Simulation summary

Mg₃MoN₄ (Pmn2₁) | HSE | complexity factor of the electrons in HSE06: 1.8 | electron mass in HSE06, in the lightest direction: 2.27 mₑ | electron mass in HSE06, in the heaviest direction: 10.5 mₑ | least vertical distance from the electrons' band to the next, near its edge, in HSE06: 0.01 eV | assured complexity factor of the electrons in HSE06: 1.1 | assured density-of-states mass of the electrons in HSE06: 2.81 mₑ
Mg2Ge3O8 (P63mc) | HSE | complexity factor of the electrons in HSE06: 1 | electron mass in HSE06, in the lightest direction: 0.31 mₑ | electron mass in HSE06, in the heaviest direction: 0.43 mₑ | least vertical distance from the electrons' band to the next, near its edge, in HSE06: 1.47 eV | assured complexity factor of the electrons in HSE06: 1 | assured density-of-states mass of the electrons in HSE06: 0.34 mₑ